Computed values

the gas-phase reaction TiCl3(OiPr) → TiCl3(OH) + propene was studied in ωB97M-V//PBE0-D3(BJ) (remark: not checked against measurements), where its HTS − H_reactants at 298 K, single step equals 191.5 kJ mol⁻¹, its single-step barrier height in Gibbs free energy at 298 K and 1 bar equals 189 kJ mol⁻¹, its single-step barrier height in Gibbs free energy at 500 K and 1 bar equals 187 kJ mol⁻¹ and its single-step barrier height in Gibbs free energy at 700 K and 1 bar equals 185 kJ mol⁻¹.

substitutional F at the O site in low-density amorphous InGaZnO4 (ρ = 5.24 g/cm³) (original site bonds O–Ga 1.82 Å, O–Zn 1.90 Å, O–In 2.11 Å, EF = E_CBM, chemical potentials from ½F2 and ½O2) was studied in HSE06 (relaxed in HSE06) (remark: a learned potential made the glass; not checked against measurements; one site in one model), where its ΔEf (charge +1) equals -0.54 eV and its ΔEf (charge -1) equals -0.17 eV.

The reaction SiH2Cl* → SiH2* + Cl* (decomposition of an adsorbed fragment; the group's Cl moves to a surface Si atom that is two bonds from its site, and its Si atom bonds to a surface Si atom that is two bonds from its site) at the two atoms of one dimer (Si-SiH2Cl and Si-Cl) on otherwise clean Si(001)-(2×1) with one subsurface C atom directly below the reaction site (2.36 nm² surface cell) was studied in HSE06-D3(BJ)//r²SCAN+rVV10 (remark: not checked against measurements; a state with two lone dangling bonds may have a lower, spin-polarized form; other bonds change too), where its reaction energy equals 0.14 eV.

The band of the bend of OH bonded to two Al (the 2nd highest in wavenumber of 3 such; one mode per cell) at the reacting site before the step O-H* + MoOCl4 → O-MoOCl3* + HCl on hydroxylated α-Al2O3(0001) slab bearing 15.3 bridging OH per square nanometer of surface (cell area 1.4 nm²) was studied in DFT-PBEsol (remark: not checked against measurements; less sure, as it couples to atoms that were held; rough, from few k-points), where its in-plane IR intensity per cell (x + y) equals 25 km/mol.

the gas-phase dissociative ionization e⁻ + SiCl3(OtBu) → SiCl2(OtBu) + Cl⁺ + 2 e⁻ was studied in ωB97M-V//ωB97X-D3(BJ) (remark: not checked against measurements), where its thermodynamic threshold (T = 0 K) equals 17.87 eV.

Within DFT-PBEsol, Ni_Rh at the 1/2⟨110⟩ edge dislocation in Rh (space group Fm-3m) (b = 1/2⟨110⟩, line direction ⟨112⟩, slip plane (111), defect spacing of 9.3 Å along the line) (remark: the same calculation in r2SCAN missed its lab check in other metals) is found to have a defect–dislocation interaction energy, with attraction counted as positive of 0.39 eV.

Within r²SCAN+rVV10, monoclinic (P21/c) ZrO2 (clamped to the polar phase's (101) plane at -2% biaxial strain, in its own lowest orientation) (remark: the monoclinic phase is strongly distorted) is found to have an average Born effective charge of Zr of 5.38 e and an average Born effective charge of O of -2.69 e.

Within r²SCAN+rVV10, pseudomorphic Pd/Cu(100) (3-monolayer film) is found to have a vacuum level relative to the Fermi level of 5.30 eV, a shortest distance between the first layer and substrate Cu atoms of 2.64 Å, a q_Bader per atom (first layer) of -0.11 e, a magnitude of the Hirshfeld spin moment per top-layer atom of 0.00 μ_B and a surface d-band center vs. EF, top layer of -2.08 eV.